Simulation summary

rMGGAC run on Al2CTe (I-42d) finished: electron effective mass m* = 0.30 m_e